Simulation summary

Task: estimate the LDA result for Fe3 Zn1 [No. 123].
Answer: DOS within ~0.2 eV of EF 0.784 states/eV per atom, average electron speed at the Fermi level 3.619 10⁵ m/s, spin polarization around the Fermi energy -26.48 % and largest on-site spin moment 2.456 μ_B

Q: What does MACE-MPA-0+D3(BJ) (machine-learned potential) give for Mg2SeTe [R-3m]?
A: The bulk modulus B is 61 GPa.

Q: What does PBEsol give for As1 Mg1 P1 Sn1 [No. 24]?
A: The calculated electronic band gap is 0.86 eV.

Task: estimate the LDA result for Cd4HgO5 [I4/m] (remark: without LO-TO splitting).
Answer: highest phonon wavenumber at q = 0 (without LO–TO splitting) 403 1/cm

Task: estimate the LDA (VWN) result for zinc oxide [No. 87].
Answer: calculated electronic band gap 1.08 eV
When ZnO (phase not stated) is measured, the band gap is 3.4 eV (Zn-excess phosphor).

Q: What does optB86b-vdW give for trifluorosilane [No. 36] (at 4.5 GPa)?
A: The calculated electronic band gap is 8.35 eV.

Q: What does r²SCAN give for Ag1 Hg2 In1 S4 [No. 121]?
A: The atomic volume is 25.3 Å³ per atom.

Task: estimate the HISS+SOC result for B2 Ga5 In1 P8 [No. 160].
Answer: calculated electronic band gap 1.15 eV

Q: What does r²SCANh give for ferroelectric lithium tantalate (at 5 GPa)?
A: The calculated electronic band gap is 5.30 eV.
Experimentally, LiTaO3 (R3c) at ambient pressure has a band gap of 4.7 eV.

Q: What does PBEsol give for D022 TaAl3 [I4/mmm] (+1% biaxial strain in the (001) plane)?
A: The minimum optical phonon frequency ω_min at the Γ point (imaginary modes negative) is 161.1 1/cm.

Task: estimate the PBEsol result for O4 Sc4 Si1 Sn1 [No. 65].
Answer: bulk modulus B 82 GPa

Q: What does LDA give for chalcopyrite cadmium tin arsenide [No. 122] (+3% uniaxial strain along [110], other dimensions held)?
A: The E_strain is 7.383 meV/atom and the uniaxial stress (tension positive) is 2.832 GPa.

Q: What does PBEsol give for Ag1 Mg1 Zn1 [No. 107] (on the lattice of MgRhZn)?
A: The bulk resistivity at room temperature is 4.6 μΩ·cm.

Q: What does LDA give for VCr2Co6Al3 [Immm]?
A: The net magnetic moment μ is 0.67 μB/atom.

Task: estimate the r²SCAN+rVV10 result for Cu1 F6 Ge1 [No. 2] (remark: doubtful).
Answer: directionally averaged hole effective mass (harmonic mean) 5.625 m₀

Task: estimate the PBEsol+D3(BJ) result for Ba2 Cd1 H6 [No. 225] (remark: without LO-TO splitting).
Answer: highest phonon wavenumber at q = 0 (without LO–TO splitting) 1200 1/cm